According to r²SCAN, Ce-doped polar orthorhombic Hf$_{0.5}$Zr$_{0.5}$O$_2$ (Pca2₁) with Ce on 6.25% of cation sites ((111)-oriented film at +2% epitaxial strain, biaxial, one Hf$_{15}$Zr$_{15}$Ce$_2$O$_{64}$ special quasirandom structure, uniform switching in which polar layers become spacers and vice versa) (remark: not checked against measurements; another path to the same state is lower) has a polarization switching barrier of 41.6 meV per formula unit. At the r²SCAN level, polar orthorhombic (Pca21) HfO$_2$ with Y on 12.5% of the cation sites and F on 6.25% of the anion sites (zero pressure, single Hf$_{28}$Y$_4$O$_{60}$F$_4$ SQS realization, uniform (no nucleation or domain walls) switching through the tetragonal phase) (remark: not checked against measurements) shows a polarization switching barrier of 84.2 meV per formula unit, a reaction energy of polarization switching, E$_{final}$ − E$_{initial}$, without dopant rearrangement of 26.2 meV per formula unit and a P$_{sp}$ (half the switching charge along c) of 46.5 μC/cm². According to PBEsol, polar orthorhombic (Pca21) Hf0.5Zr0.5O2 ((001) film at -1% biaxial strain, one quasi-random Hf16Zr16O64 cell, lowest unconstrained path found for polarization reversal in 32 formula units) (remark: not checked against measurements) has a polarization switching barrier of 30.4 meV per formula unit. According to PBEsol, Pca2₁ HfO$_2$ with 6.25% La on cation sites, compensated by vacancies on 1.56% of O sites (zero stress, single Hf$_{30}$La$_2$O$_{63}$ SQS, homogeneous polarization switching via Pbcm, O ions crossing the cation planes) (remark: not checked against measurements) has a polarization switching barrier of 153.2 meV per formula unit, a reaction energy of polarization switching, E$_{final}$ − E$_{initial}$, without dopant rearrangement of 5.3 meV per formula unit and a P$_{sp}$ (half the switching charge along c) of 66.5 μC/cm². At the r²SCAN level, polar orthorhombic (Pca21) Hf0.5Zr0.5O2 with Mg on 3.12% of the cation sites and compensating vacancies on 1.56% of the O sites ((111) film at +1% biaxial strain, one quasi-random Zr16Hf15MgO63 cell, uniform polarization reversal with oxygen crossing the cation planes, through Pbcm) (remark: not checked against measurements) shows a polarization switching barrier of 160.8 meV per formula unit, a reaction energy of polarization switching, E$_{final}$ − E$_{initial}$, without dopant rearrangement of -0.5 meV per formula unit and a P$_{sp}$ (half the switching charge along c) of 69.1 μC/cm². According to LDA, Be-substituted wurtzite Al$_{0.67}$Sc$_{0.33}$N, 6.25% on cation sites, with 2.08% of N sites vacant to compensate (fully relaxed, one Al$_{29}$Sc$_{16}$Be$_3$N$_{47}$ SQS, uniform switching through the layered hexagonal (P6_3/mmc) structure) (remark: not checked against measurements) has a polarization switching barrier of 60.0 meV per formula unit, a reaction energy of polarization switching, E$_{final}$ − E$_{initial}$, without dopant rearrangement of 28.4 meV per formula unit and a P$_{sp}$ (half the switching charge along c) of 103.0 μC/cm². At the r²SCAN+rVV10 level, wurtzite-type AlN with lanthanum substituted on 16.7% of the cation sites ((0001) film, biaxial strain ε = +2%, one Al$_{40}$La$_8$N$_{48}$ quasirandom cell, lowest-lying unconstrained +P to −P path found, 48 f.u.) (remark: not checked against measurements) shows a polarization switching barrier of 34.8 meV per formula unit. At the LDA level, Pca2₁ HfO$_2$ with 6.25% Al on cation sites, compensated by vacancies on 1.56% of O sites ((001) film, biaxial strain ε = +1%, one Hf$_{30}$Al$_2$O$_{63}$ quasirandom cell, lowest-lying unconstrained +P to −P path found, 32 f.u.) (remark: not checked against measurements) shows a polarization switching barrier of 42.7 meV per formula unit.